R-stacked bilayer MoSe2 sliding from the AbA BcB to the AbA CaC configuration, biaxially strained by +4%, stacking written from the bottom layer up, anion sites capitalized; r²SCAN+rVV10 (remark: this method missed its lab check); Frenkel–Kontorova width of a shear-type domain wall 3.45 nm
parallel InSe bilayer along the AbbA BccB → AbbA CaaC sliding path, biaxially strained by -2%, stacking written from the bottom layer up, anion sites capitalized; DFT-LDA (remark: the same calculation in r2SCAN+rVV10 missed its lab check); Frenkel–Kontorova width of a shear-type domain wall 3.54 nm
R-type H-MoTe2 homobilayer undergoing interlayer translation from AbA BcB to AbA CaC registry, biaxially strained by +4%, stacking written from the bottom layer up, anion sites capitalized; rev-vdW-DF2 (remark: the same calculation in r2SCAN+rVV10 missed its lab check; sensitive to the choice of valence shells); Frenkel–Kontorova width of a shear-type domain wall 2.68 nm
stack of two antiparallel SnS2 monolayers slipping from the AbC AcB to the AbC BaC stacking sequence, out-of-plane pressure of 8 GPa, stacking labeled bottom to top, anions in uppercase; rev-vdW-DF2 (remark: the same calculation in r2SCAN+rVV10 missed its lab check; sensitive to the choice of valence shells); Frenkel–Kontorova width of a shear-type domain wall 1.57 nm
stack of two antiparallel ZrSe2 monolayers slipping from the AbC AcB to the AbC BaC stacking sequence, out-of-plane pressure of 8 GPa, stacking labeled bottom to top, anions in uppercase; rev-vdW-DF2 (remark: the same calculation in r2SCAN+rVV10 missed its lab check; sensitive to the choice of valence shells); Frenkel–Kontorova width of a shear-type domain wall 2.03 nm
α-In2Se3/α-In2Se3 bilayer (top layer fourfold side up, bottom layer fourfold side down) undergoing interlayer translation from AbBcA BaCcB to AbBcA CbAaC, stacking listed bottom to top, anions in uppercase; DFT-LDA (remark: the same calculation in r2SCAN+rVV10 missed its lab check; a layer's own planes slip at some shifts, so it may keep its form only by symmetry); Frenkel–Kontorova width of a shear-type domain wall 3.06 nm
parallel-stacked bilayer BN sliding from the Ab Bc to the Ab Ca configuration, out-of-plane pressure of 0.5 GPa, stacking labeled bottom to top, anions in uppercase; DFT-LDA (remark: the same calculation in r2SCAN+rVV10 missed its lab check); Frenkel–Kontorova width of a shear-type domain wall 6.03 nm
an antiparallel bilayer of SnSe2 sliding from AbC AcB to AbC BaC stacking, at +4% biaxial strain, sites lettered from the bottom, anions in capitals; rev-vdW-DF2 (remark: the same calculation in r2SCAN+rVV10 missed its lab check; sensitive to the choice of valence shells); Frenkel–Kontorova width of a shear-type domain wall 2.29 nm
bilayer of WSSe (Se-W-S from the bottom) on WSSe (S-W-Se from the bottom) sliding from AbA BcB to AbA CaC stacking, stacking listed bottom to top, anions in uppercase; DFT-LDA (remark: the same calculation in r2SCAN+rVV10 missed its lab check); Frenkel–Kontorova width of a shear-type domain wall 4.15 nm
R-stacked bilayer WS2 sliding from the AbA BcB to the AbA CaC configuration, biaxially strained by +1%, stacking written from the bottom layer up, anion sites capitalized; rev-vdW-DF2 (remark: the same calculation in r2SCAN+rVV10 missed its lab check; sensitive to the choice of valence shells); Frenkel–Kontorova width of a shear-type domain wall 4.05 nm
stack of two antiparallel HfSe2 monolayers slipping from the AbC AcB to the AbC BaC stacking sequence, out-of-plane pressure of 8 GPa, stacking labeled bottom to top, anions in uppercase; r²SCAN+rVV10 (remark: this method missed its lab check); Frenkel–Kontorova width of a shear-type domain wall 2.18 nm
stack of two antiparallel PtSe2 monolayers slipping from the AbC AcB to the AbC BaC stacking sequence, biaxially strained by -4%, stacking written from the bottom layer up, anion sites capitalized; rev-vdW-DF2 (remark: the same calculation in r2SCAN+rVV10 missed its lab check; sensitive to the choice of valence shells); Frenkel–Kontorova width of a shear-type domain wall 2.86 nm